Calculated properties

HSE06 run on rhombohedral In5N4P (#160), -1.5% uniaxial strain along [0001] finished: calculated E_gap = 0.0 eV
B3LYP run on orthorhombic Al3NbO7 (#63) finished: calculated E_gap = 2.8 eV
HLE17 run on tetragonal CaCuN (#131) finished: calculated E_gap = 1.1 eV
HISS run on tetragonal LaCuSb (#109), on the lattice of LaPtSb finished: calculated E_gap = 0.0 eV
rVV10 run on HfSnPt2Se8 (P2/m) (remark: doubtful: the gap is so narrow that the bands may be crossed or inverted) finished: calculated E_gap = 0.0 eV
SCAN run on trigonal In4NP2As (#156), on the lattice of In4NP2Sb finished: calculated E_gap = 0.0 eV
r²SCAN+SOC run on tetragonal Mg2Zn2SeTe3 (#115), +1.5% shear strain between [100] and [001] finished: calculated E_gap = 2.0 eV
evGW0@r²SCAN run on monoclinic ZnC2N2S2 (#12) finished: calculated E_gap = 5.8 eV